Calculated properties

1. RbTaO3 in R-3: revTPSS direction-averaged hole mass m<sub>h</sub> (harmonic mean) 1.710 m_0
2. MgCdZn2S4 in Cm: HSEsol direction-averaged hole mass m<sub>h</sub> (harmonic mean) 0.481 m_0, modulus of rigidity (Hill average) 25.96 GPa, Young's modulus (Voigt–Reuss–Hill average) 69.49 GPa, Γ-point frequency of the computational cell's topmost phonon branch 359.1 cm⁻¹, mixing enthalpy with respect to Cm CdZnS<sub>2</sub> and Cm MgZnS<sub>2</sub> 0.450 meV atom⁻¹, ν<sub>H</sub> 0.338
3. PoTe<sub>3</sub>Se<sub>8</sub> in C2: HSE06+D3(BJ) direction-averaged hole mass m<sub>h</sub> (harmonic mean) 0.227 m_0, Γ-point frequency of the computational cell's topmost phonon branch 220.5 cm⁻¹, mixing enthalpy with respect to C2 TeSe<sub>2</sub> and C2 PoSe<sub>2</sub> 3.591 meV atom⁻¹
4. Li<sub>4</sub>CdN<sub>2</sub> in R-3m: DFT (LDA) direction-averaged hole mass m<sub>h</sub> (harmonic mean) 1.144 m_0
5. K<sub>2</sub>BaW<sub>2</sub>O<sub>8</sub> in R-3m: WC (remark: doubtful) direction-averaged hole mass m<sub>h</sub> (harmonic mean) 3.810 m_0
6. Rb<sub>2</sub>CaMgSb<sub>2</sub> in P-4m2: DFT (PBEsol) (remark: doubtful) direction-averaged hole mass m<sub>h</sub> (harmonic mean) 0.819 m_0
7. LiAlS2 in I-42d: TASK direction-averaged hole mass m<sub>h</sub> (harmonic mean) 0.850 m_0
8. HfTi<sub>3</sub>Ge<sub>2</sub>C<sub>6</sub> in P3m1: hybrid DFT (HSE06) (remark: doubtful) direction-averaged hole mass m<sub>h</sub> (harmonic mean) 1.522 m_0
9. MgLu<sub>2</sub>HfO<sub>6</sub> in R3: DFT (PBEsol) (remark: doubtful) direction-averaged hole mass m<sub>h</sub> (harmonic mean) 1.277 m_0
10. KMgRhH<sub>6</sub> in F-43m: r²SCAN+SOC (remark: doubtful) direction-averaged hole mass m<sub>h</sub> (harmonic mean) 2.376 m_0
11. BaCa<sub>3</sub>Te<sub>4</sub> in P4/mmm: DFT (LDA) direction-averaged hole mass m<sub>h</sub> (harmonic mean) 0.300 m_0, modulus of rigidity (Hill average) 23.75 GPa, Young's modulus (Voigt–Reuss–Hill average) 59.72 GPa, C11 70.16 GPa, C12 39.42 GPa
12. K<sub>2</sub>HgSe in Fm-3m: DFT (PBEsol) direction-averaged hole mass m<sub>h</sub> (harmonic mean) 0.529 m_0, modulus of rigidity (Hill average) 11.86 GPa, Young's modulus (Voigt–Reuss–Hill average) 29.77 GPa, C11 32.40 GPa, C12 14.15 GPa
13. Be<sub>2</sub>Zn<sub>5</sub>S<sub>4</sub>Se<sub>3</sub> in R3m: DFT (PBEsol) direction-averaged hole mass m<sub>h</sub> (harmonic mean) 0.399 m_0, modulus of rigidity (Hill average) 35.37 GPa, Young's modulus (Voigt–Reuss–Hill average) 91.81 GPa, C11 122.5 GPa, C12 53.45 GPa
14. BeCd<sub>2</sub>Zn<sub>2</sub>S<sub>5</sub> in Imm2: DFT (r2SCAN) direction-averaged hole mass m<sub>h</sub> (harmonic mean) 0.432 m_0
15. AlNbO<sub>4</sub> in P2/c: DFT (PBEsol) (remark: doubtful) direction-averaged hole mass m<sub>h</sub> (harmonic mean) 2.082 m_0
16. CaBi2O6 in P-31m: rVV10 direction-averaged hole mass m<sub>h</sub> (harmonic mean) 3.585 m_0
17. Li2BeSnS4 in I-4: DFT (PBEsol) direction-averaged hole mass m<sub>h</sub> (harmonic mean) 0.639 m_0, modulus of rigidity (Hill average) 21.77 GPa, Young's modulus (Voigt–Reuss–Hill average) 56.46 GPa, C11 66.33 GPa, C12 29.66 GPa
18. MgBi<sub>2</sub>Te<sub>4</sub> in R-3m: DFT (LDA) direction-averaged hole mass m<sub>h</sub> (harmonic mean) 0.158 m_0
19. RbLiMgS2 in I-4m2: DFT (LDA) direction-averaged hole mass m<sub>h</sub> (harmonic mean) 1.341 m_0
20. Sc<sub>2</sub>Se<sub>3</sub> in R-3: DFT (LDA) direction-averaged hole mass m<sub>h</sub> (harmonic mean) 0.302 m_0
21. ScAgS<sub>2</sub> in C2: DFT (LDA) direction-averaged hole mass m<sub>h</sub> (harmonic mean) 0.599 m_0
22. PbCdSe<sub>2</sub> in Pmc2<sub>1</sub>: DFT (r2SCAN) direction-averaged hole mass m<sub>h</sub> (harmonic mean) 0.608 m_0
23. Mg<sub>3</sub>ZnSeTe<sub>3</sub> in Pm: BEEF-vdW direction-averaged hole mass m<sub>h</sub> (harmonic mean) 0.392 m_0
24. In<sub>3</sub>AlSb<sub>3</sub>As in Pmm2: DFT (r2SCAN) (remark: doubtful: the gap is so narrow that the bands may be inverted) direction-averaged hole mass m<sub>h</sub> (harmonic mean) 0.308 m_0
25. Ca2BiNbO6 in R-3: DFT (LDA) direction-averaged hole mass m<sub>h</sub> (harmonic mean) 0.496 m_0
26. Na<sub>2</sub>Li<sub>2</sub>Cl<sub>3</sub>Br in P4/mmm: BEEF-vdW direction-averaged hole mass m<sub>h</sub> (harmonic mean) 1.326 m_0, modulus of rigidity (Hill average) 16.80 GPa, Young's modulus (Voigt–Reuss–Hill average) 41.35 GPa, Γ-point frequency of the computational cell's topmost phonon branch 250.0 cm⁻¹, ν<sub>H</sub> 0.231, longitudinal sound speed in the polycrystalline material 4.491 km/s
27. MgCd<sub>5</sub>HfO<sub>8</sub> in Immm: DFT (PBEsol) direction-averaged hole mass m<sub>h</sub> (harmonic mean) 0.806 m_0, modulus of rigidity (Hill average) 46.33 GPa, Young's modulus (Voigt–Reuss–Hill average) 123.8 GPa, Γ-point frequency of the computational cell's topmost phonon branch 590.9 cm⁻¹, mixing enthalpy with respect to Fm-3m Mg<sub>6</sub>HfO<sub>8</sub> and Fm-3m Cd<sub>6</sub>HfO<sub>8</sub> 21.64 meV atom⁻¹, ν<sub>H</sub> 0.336
28. RbNiPF<sub>6</sub> in P3: DFT (PBEsol) (remark: doubtful) direction-averaged hole mass m<sub>h</sub> (harmonic mean) 7.301 m_0
29. MgCdHg<sub>2</sub>SeTe<sub>3</sub> in Cm: r²SCAN-L direction-averaged hole mass m<sub>h</sub> (harmonic mean) 0.155 m_0, mixing enthalpy with respect to Cm MgCd<sub>3</sub>SeTe<sub>3</sub> and Cm MgHg<sub>3</sub>SeTe<sub>3</sub> -1.942 meV atom⁻¹
30. Mg3SSeTe in Imm2, no. 44: DFT (r2SCAN) (remark: doubtful) direction-averaged hole mass m<sub>h</sub> (harmonic mean) 0.729 m_0
31. InGeO<sub>3</sub> in P-31m: HLE16 direction-averaged hole mass m<sub>h</sub> (harmonic mean) 1.063 m_0
32. CsKRb<sub>2</sub>Br<sub>4</sub>F<sub>4</sub> in Amm2: DFT (PBEsol) direction-averaged hole mass m<sub>h</sub> (harmonic mean) 2.280 m_0, modulus of rigidity (Hill average) 7.06 GPa, Young's modulus (Voigt–Reuss–Hill average) 19.04 GPa, Γ-point frequency of the computational cell's topmost phonon branch 295.1 cm⁻¹, mixing enthalpy with respect to I4mm CsRbBr<sub>2</sub>F<sub>2</sub> and I4mm KRbBr<sub>2</sub>F<sub>2</sub> 6.107 meV atom⁻¹, ν<sub>H</sub> 0.349